Calculated properties

NiFe (R-3m) by r2SCAN (remark: doubtful: it includes the strain energy of another functional's geometry) -> enthalpy of formation 0.0 eV atom⁻¹
NbTaLi$_2$S$_6$ (No. 146) by PBE -> enthalpy of formation -0.9 eV atom⁻¹
CoPtB$_2$ (No. 11) by PET-OMat-S (machine-learned potential) -> enthalpy of formation -0.1 eV atom⁻¹
Co$_2$Mn (No. 227) by PBEsol -> enthalpy of formation 0.1 eV atom⁻¹
In$_2$Cu$_2$Ag$_2$Au$_3$ (No. 156) by PBE (remark: doubtful: it includes the strain energy of another functional's geometry) -> enthalpy of formation 0.0 eV atom⁻¹
GaInS$_2$ (No. 123) by PW91 -> enthalpy of formation -0.5 eV atom⁻¹
Re2Se3Te (P3m1) by PBE+D3(BJ) -> enthalpy of formation 0.0 eV atom⁻¹
MoZrSeTe$_3$ (No. 156) by PET-OMat-S (machine-learned potential) (remark: doubtful: it includes the strain energy of another functional's geometry) -> enthalpy of formation -0.6 eV atom⁻¹
Ni2Au2CdGe (P-6m2) by PBEsol (remark: doubtful: it includes the strain energy of another functional's geometry) -> enthalpy of formation 0.0 eV atom⁻¹
Zn$_2$Gd$_2$Er$_4$Si$_7$ (No. 12) by PBE+U -> enthalpy of formation -0.6 eV atom⁻¹
stannic oxide (No. 152) by LDA -> enthalpy of formation -1.6 eV atom⁻¹; vs measured: SnO2 (rutile, P42/mnm): formation enthalpy = -138.8 kcal/mol
rhombohedral LAO (No. 167) by r2SCAN (remark: doubtful: it includes the strain energy of another functional's geometry) -> enthalpy of formation -3.7 eV atom⁻¹; vs measured: formation enthalpy = -1801.6 kJ/mol (perovskite, 298 K)
BaPbTiSnO6 (P4/nmm) by PBEsol -> enthalpy of formation -2.4 eV atom⁻¹
W$_2$TiTa (No. 10) by PBEsol -> enthalpy of formation 0.0 eV atom⁻¹
Bi$_2$Ir (No. 14) by MACE-MPA-0 (machine-learned potential) -> enthalpy of formation 0.0 eV atom⁻¹
HgSiSb$_2$ (No. 160) by PBE+D3(BJ) -> enthalpy of formation 0.3 eV atom⁻¹
ReVS3Te (P3m1) by LDA (remark: doubtful: it includes the strain energy of another functional's geometry) -> enthalpy of formation -0.6 eV atom⁻¹
NbSiC$_2$ (No. 160) by PET-OMAD-S (machine-learned potential) -> enthalpy of formation 0.1 eV atom⁻¹
Pb2HfTiO6 (Imm2) by SevenNet-0 (machine-learned potential) -> enthalpy of formation -2.5 eV atom⁻¹
Mo$_3$NbTe$_8$ (No. 187) by PET-OMat-S (machine-learned potential) (remark: doubtful: it includes the strain energy of another functional's geometry) -> enthalpy of formation -0.3 eV atom⁻¹
Pb5C4Ge (R3m) by LDA -> enthalpy of formation 1.4 eV atom⁻¹
Na2TaNbO6 (R3) by LDA -> enthalpy of formation -2.9 eV atom⁻¹
GaAl2N3 (P3m1) by LDA (remark: doubtful: it includes the strain energy of another functional's geometry) -> enthalpy of formation -1.4 eV atom⁻¹
4H-SiC (P63mc), started as P63mc (form 1) by rev-vdW-DF2 -> enthalpy of formation -0.3 eV atom⁻¹; vs measured: formation enthalpy = -66.6 kJ/mol (4H)